ωB97X-D3(BJ) predicts that the homogeneous gas reaction Al(CH₃)₂Cl + CH₃ → Al(CH₃)₂ + CH₃Cl (abstraction route) has a charge on Al in the first product from Hirshfeld population analysis of 0.37 e, an interatomic distance R(C-Cl) of the newly created bond in the second product of 1.77 Å, a Mayer bond order between the newly bonded C and Cl atoms in the second product of 0.97 and a Hirshfeld partial charge q(C) in the second product of -0.08 e.
ωB97X-D3(BJ) gives the homogeneous gas reaction Al(CH₃)₂Cl + CH₃ → Al(CH₂)(CH₃)Cl + CH₄ (abstraction route) a charge on Al in the first product from Hirshfeld population analysis of 0.55 e, an interatomic distance R(C-H) of the newly created bond in the second product of 1.10 Å, a Mayer bond order between the newly bonded C and H atoms in the second product of 1.00 and a Hirshfeld partial charge q(C) in the second product of -0.17 e.
ωB97X-D3(BJ) gives the gas-phase reaction Al(CH3CH(CH3)O)(CH3)2 + Si(O)(OSiH3)3 → Al(CH3CH(CH2)O)(CH3)2 + Si(OH)(OSiH3)3 (second reactant: a molecular model of a non-bridging oxygen, which is an Si-O radical; surface modeled: silica) a charge on Al in the first product from Hirshfeld population analysis of 0.60 e, an interatomic distance R(O-H) of the newly created bond in the second product of 0.96 Å, a Mayer bond order between the newly bonded O and H atoms in the second product of 0.93 and a Hirshfeld partial charge on O at the reaction center of the second product of -0.31 e.